DFT results

According to r2SCAN+rVV10, a slab model of the tetragonal ZrO2 (001) surface (P42/nmc, free-standing, 6 cation layers) (indexed on a 3.6 × 3.6 × 5.2 Å cell, at +3% biaxial strain, bare, held to its symmetry) (remark: the same calculation in HSE06 missed its lab check; keeps its phase only while its symmetry is held; the k-mesh can miss a band edge) has an IP (bulk VBM, average of both sides) of 7.68 eV.
At the r2SCAN+rVV10 level, a free-standing (-111) film of 5 cation layers cut from monoclinic (P21/c) Hf0.5Zr0.5O2 (Hf and Zr in alternate planes, in-plane lattice relaxed, with areas as cut, bare) (remark: not checked against measurements; the k-mesh can miss a band edge) shows an ionisation potential averaged over the two faces of 6.89 eV, an EA (average of both surfaces) of 2.93 eV and a calculated VBM–CBM gap (counting any surface states) of 3.96 eV.
According to HSE06 on r2SCAN+rVV10 geometries, a freestanding HfO2 membrane with (100) faces and 6 cation layers, derived from the antipolar orthorhombic Pbca polymorph (indexed on a 10.0 × 5.2 × 5.0 Å cell, with 2 × (O added as a peroxide) on each face per 26 Å² cell) (remark: not checked against measurements; the k-mesh can miss a band edge) has an ionisation energy on the higher-vacuum-level side of 8.86 eV, an ionization potential (IP) at the face with the lower vacuum level of 7.39 eV, an electron affinity χ on the side with the higher vacuum level of 4.64 eV, an electron affinity relative to the lower of the film's two vacuum levels of 3.17 eV and a calculated VBM–CBM gap (counting any surface states) of 4.22 eV.